DFT results

When K₃Ce₂PrS₆ (space group C2/m, no. 12) is calculated with r2SCAN+rVV10, the local magnetic moment on Ce excluding the Pr 4f moments is 0.99 μB.

We ran r²SCAN on Na$_2$CePrS$_4$ (space group No. 10) and found that its local magnetic moment on Ce excluding the Pr 4f moments is 0.99 μB.

We ran r²SCAN on PrGdV$_2$O$_8$ (space group No. 119) and found that its local magnetic moment on Gd excluding the Pr 4f moments is 6.89 μB.